Computed values

Within DFT-r2SCAN, a neutral V(Hf) center in HfNbCN in P-6m2, #187 (32 atoms per supercell) is found to have a near-Fermi-level density of states (DOS, window half-width ≈ 0.4 eV) of 0.240 states/eV per atom.

Within WC, Cd substituting for Ag (site 5 of 5) in AuAg12In3 in Pmmm (8.33% Cd) is found to have a near-Fermi-level density of states (DOS, window half-width ≈ 0.4 eV) of 0.296 states/eV per atom.